| Compound | Space group | System | Theory | Result |
|---|---|---|---|---|
| trigonal SnSi₃C₂Ge₂ | P3m1, trigonal | - | rev-vdW-DF2 | heat of formation 0.24 eV/atom |
| trigonal AgAl | P3m1, trigonal | - | TPSS | calculated VBM–CBM gap 0.00 eV |
| monoclinic CdSnO₂ | Pm, monoclinic | - | PBE+D3(BJ) | atomic volume 17.1 Å^3/atom |
| tetragonal BiNb₂Ge₂Sb | P4mm, tetragonal | - | PET-MAD-S 1.6 (machine-learned potential) | modulus of rigidity (Hill average) 78.97 GPa; E_Hill 191.0 GPa; elastic constant C11 176.2 GPa; elastic constant C12 88.79 GPa; elastic constant C13 58.43 GPa; elastic constant C33 222.2 GPa |
| orthorhombic Pt₃GeSi | Cmcm, orthorhombic | under biaxial strain of -1% in the (001) plane | r²SCAN | mean in-plane stress (negative in compression) -1.961 GPa |
| hexagonal AlBN₂ | P6̄m2, hexagonal | at 4 GPa | LDA | calculated VBM–CBM gap 1.82 eV |
| trigonal Ni₃PdInBi | P3m1, trigonal | - | GGA-PBEsol | atomic volume 14.8 Å^3/atom |
| tetragonal Ga₂Al₃P₅ | I4̄m2, tetragonal | at 3 GPa | GGA-PBE | atomic volume 20.1 Å^3/atom |